Computed values

WC run on Ba2Au (P-3m1) finished: calculated bandgap energy = 0.0 eV
SG4 run on Sn2InPtBa (Imm2) finished: density of states N(E) averaged over approximately E_F ± 0.2 eV = 0.394 states/eV per atom
DFT-PBEsol run on Mg2Sr3BaSbAs3 (Cm) finished: directionally averaged hole effective mass (harmonic mean) = 0.355 m₀, polycrystalline shear modulus in the Voigt-Reuss-Hill approximation = 23.27 GPa, VRH Young's modulus = 58.34 GPa, highest Γ-point phonon frequency of the simulation cell = 267.4 cm⁻¹, ΔH_mix relative to BaSr3Mg2Sb4 (Cm) and BaSr3Mg2As4 (Cm) = 5.614 meV/atom, isotropic Poisson ratio (VRH) = 0.254
HLE16 run on ordered In0.5Al0.5Se (P-1) finished: mean clamped-ion dielectric constant = 7.501, isotropically averaged refractive index n(λ → ∞) = 2.739
r2SCAN+D3(BJ) run on ZnBe3Se4 (P-43m) finished: ε_s = 8
PET-OMAD-S (machine-learned potential) run on B2NP (P3m1), +3% biaxial strain parallel to (10-10) finished: lowest zone-centre optic mode frequency (negative when imaginary) = 260.5 cm⁻¹
DFT-PBEsol run on CsN3 (R-3m) finished: V/N = 27 A^3/atom
rVV10 run on ZrSnHf2Se8 (P3m1) finished: calculated bandgap energy = 0.3 eV
PET-OMat-S (machine-learned potential) run on AlCuLaSi2 (I4mm) finished: polycrystalline shear modulus in the Voigt-Reuss-Hill approximation = 37.77 GPa, VRH Young's modulus = 98.96 GPa, elastic stiffness constant C11 = 115.5 GPa, elastic stiffness constant C12 = 68.82 GPa, elastic stiffness constant C13 = 70.42 GPa, elastic stiffness constant C33 = 134.4 GPa
DFT-PBEsol run on Cu3PtTa2 (R-3m) finished: E_f = -0.1 eV per atom
DFT (LDA) run on MoBr6 (P-31m) finished: V/N = 26 A^3/atom
MACE-MPA-0 (machine-learned potential) run on PtAg5 (Pmmm) finished: polycrystalline shear modulus in the Voigt-Reuss-Hill approximation = 32.88 GPa, VRH Young's modulus = 88.90 GPa, isotropic Poisson ratio (VRH) = 0.352, longitudinal acoustic velocity (polycrystalline average) = 3.515 km s⁻¹, transverse elastic wave velocity in the polycrystal = 1.680 km s⁻¹, Debye temperature Θ_D from the average sound velocity = 216.9 K
EAM (force field) run on Zr4W (I4/m) (remark: without LO-TO splitting) finished: ω_max(Γ) = 207 cm⁻¹
DFT-PBEsol run on HfGaAl2 (P4/mmm) finished: bulk modulus B_0 = 108 GPa
DFT-PBEsol run on ZnBeGe2As4 (I-4) (remark: without LO-TO splitting) finished: ω_max(Γ) = 517 cm⁻¹
DFT-r2SCAN run on WMoNaCs3O8 (P3m1) finished: lattice constant a = 6.349 angstrom, c = 8.246 angstrom, D_calc = 4.784 g/cc, average nearest-neighbor distance = 2.093 angstrom, distance from molybdenum to the closest atom in its first coordination shell = 1.754 angstrom, longest Mo bond length in the first coordination shell = 1.779 angstrom
DFT-PBEsol run on Rh2CoAl3 (P4/mmm) finished: elastic stiffness constant C13 = 135.6 GPa, elastic stiffness constant C33 = 351.0 GPa, elastic stiffness constant C44 = 127.7 GPa, highest spin magnetic moment among all atomic sites = 0.294 μB, isotropic Poisson ratio (VRH) = 0.263, longitudinal acoustic velocity (polycrystalline average) = 6.851 km s⁻¹
PET-OMAD-S (machine-learned potential) run on AlPt4Cd3 (I4/mmm) finished: bulk modulus B_0 = 165 GPa
PET-OMat-S (machine-learned potential) run on Al2InN3 (P3m1), uniaxial strain ε = +2% along [0001] finished: average κ_L at 300 K = 67.92 W m-1 K-1, lattice contribution to the thermal conductivity normal to the c axis at 300 K = 82.05 W m-1 K-1, κ_ph ∥ c at 300 K = 39.65 W m-1 K-1, isotropic average of the lattice thermal conductivity tensor at 300 K in the absence of isotopic disorder = 68.33 W m-1 K-1
DFT-PBEsol run on SnZn2Ti2 (Cmmm) finished: bulk resistivity at room temperature = 47 μΩ cm
optB88-vdW run on Zr3TaC2N2 (Cmmm) finished: density of states N(E) averaged over approximately E_F ± 0.2 eV = 0.297 states/eV per atom
DFT-r2SCAN run on SnIn2BeAs2P2 (C2), under 1 GPa pressure (remark: without LO-TO splitting) finished: ω_max(Γ) = 534 cm⁻¹
GFN1-xTB (tight binding) run on In6P5As (P-4m2) finished: V/N = 27 A^3/atom
DFT-HSE06 run on hexagonal-diamond Ge (P63/mmc), +0.8% biaxial strain in the (0001) plane finished: calculated bandgap energy = 0.2 eV